First-principles data

| compound | symmetry | system | theory | remark | result |
|---|---|---|---|---|---|
| lithium tetrabromoaluminate | Cmmm | (1 0 0) surface plane, 4.2 Å film | PW91 | doubtful: it includes the strain energy of another functional's geometry | surface energy 0.71 J m-2 |
| Sb2SrZn2 | P-3m1 | - | DFT-r2SCAN | doubtful | average DOS within approximately ±0.2 eV of the Fermi level 0.018 states/eV per atom |
| Co2EuSi2 | I4/mmm | (1 0 1) surface plane, 7.3 Å film | PET-OMat-S (machine-learned potential) | - | surface energy 1.67 J m-2 |
| Nb3S4 | P63/m | neutral He interstitial, 28-atom cell | r2SCAN+SOC | - | average DOS within approximately ±0.4 eV of the Fermi level 0.400 states/eV per atom |